With HISS, we obtain for an oxygen-for-nitrogen substitution in Ca$_3$MgN [Pm-3m] (1 out of 7) an electronic DOS in a window of about ±0.4 eV centered on the Fermi energy of 0.447 states/eV per atom.

With SG4, we obtain for Sc$_5$Te$_3$ [P6$_3$/mcm] an electronic DOS in a window of about ±0.4 eV centered on the Fermi energy of 0.887 states/eV per atom.

With r2SCAN meta-GGA, we obtain for a barium-for-titanium substitution in CaTi$_2$O$_4$ [Cmcm] (1 out of 12) an electronic DOS in a window of about ±0.4 eV centered on the Fermi energy of 0.381 states/eV per atom.

With WC, we obtain for Ba2Mg3Al [R-3m] an electronic DOS in a window of about ±0.4 eV centered on the Fermi energy of 0.823 states/eV per atom.

Calculations on Ba$_4$LaO$_5$ [I4] with r2SCAN+SOC yield an electronic DOS in a window of about ±0.4 eV centered on the Fermi energy of 0.215 states/eV per atom.

With r2SCAN meta-GGA, we obtain for a silver-for-bismuth substitution in Sc$_5$SnBi$_4$ [I4/m] (1 out of 12) an electronic DOS in a window of about ±0.4 eV centered on the Fermi energy of 0.293 states/eV per atom.

With r2SCAN meta-GGA, we obtain for a neutral tungsten-on-niobium antisite defect in TiNbWAl [F-43m] (supercell of 32 atoms) an electronic DOS in a window of about ±0.4 eV centered on the Fermi energy of 0.699 states/eV per atom.

With DFT (PBEsol), we obtain for a zinc-for-gold substitution in Mg$_2$RhAu [P4/mmm] (1 out of 8) an electronic DOS in a window of about ±0.4 eV centered on the Fermi energy of 0.311 states/eV per atom.